Formula; Space group; System; Method; Remark; Isotropic part of the ²⁹Si hyperfine tensor [MHz]; Silicon-29 dipolar hyperfine coupling constant (A∥ − A_iso)/2 [MHz]
diamond cubic Si; Fd-3m; interstitial Tc, charge 0, spin 1/2, about D2d symmetry, nucleus: Si with 4 Si at 2.35 to 2.39 Å and 1 Tc at 2.74 Å, 2.74 Å from the atom with the most spin, mean of 4 alike; DD-PBE0 on HSE06 geometries; "sensitive to the k-mesh; the isotropic part lacks core polarization"; 11.7; -0.38